Task: estimate the GGA-PBE result for rhombohedral yttrium aluminum nitride YAlN₂ in R3̄m.
Answer: ΔE_f -1.26 eV/atom

Task: estimate the GGA-PBE result for monoclinic niobium cobalt iron sulfide Nb₂CoFeS₂ in Pm.
Answer: ΔE_f -0.42 eV/atom

Q: What does GGA-PBE give for a free-standing 2D crystal of V₂Se₃Te (ε_biax = +2.4% in plane)?
A: The total magnetic moment per atom is 0.33 μB per atom.

Q: What does GGA-PBEsol give for rhombohedral potassium zinc phosphide K₄ZnP₂ in R3̄m (under biaxial strain of +1% in the (0001) plane)?
A: The lowest zone-center optical phonon frequency (negative if imaginary) is 50.59 cm^-1.

Q: What does r²SCAN give for monoclinic LaTaO₄ (lanthanum tantalate) in P2₁/c (remark: doubtful)?
A: The average electron effective mass is 0.67 mₑ.

Q: What does HSE give for orthorhombic TiSiO₄ (titanium orthosilicate) in Cmmm (+1.6% biaxial strain parallel to (001), zero out-of-plane strain)?
A: The calculated direct band gap is 2.654 eV.

Task: estimate the GGA-PBEsol result for monoclinic yttrium scandium aluminum nitride YScAlN₃ in Cm.
Answer: directionally averaged hole effective mass (harmonic mean) 0.402 mₑ

Q: What does r²SCAN give for In2AlSb3 in C2221 (on the lattice of Ga2AlSb3)?
A: The Debye characteristic temperature from elastic data is 223.1 K.

Task: estimate the EAM (force field) result for orthorhombic intermetallic MgAgCu in Imma (under uniaxial strain of -1% in the [010] direction).
Answer: cell volume per atom 17.4 A^3/atom

Task: estimate the GGA-PBEsol result for trigonal titanium niobium aluminum carbide TiNbAlC in P3̄m1 (+1.5% biaxial strain parallel to (0001), zero out-of-plane strain).
Answer: average nearest-neighbor distance ⟨d_NN⟩ 2.332 Å, minimum first-shell distance around Ti 2.120 Å and longest Ti bond length in the first coordination shell 2.120 Å

Q: What does LDA give for rhombohedral lead cadmium telluride PbCdTe₂ in R3̄m (under uniaxial strain of -1.2% in the [0001] direction)?
A: The density of states N(E) averaged over approximately E_F ± 0.2 eV is 0.150 states/eV per atom, the Fermi-surface average of v_F is 5.168 10⁵ m/s, the strain energy E_s is 0.563 meV per atom and the tension-positive uniaxial stress is -0.514 GPa.

Task: estimate the PET-OMat-S (machine-learned potential) result for rhombohedral Al₅As₄Sb in R3m (under uniaxial strain of -0.8% in the [0001] direction).
Answer: cell volume per atom 24.7 A^3/atom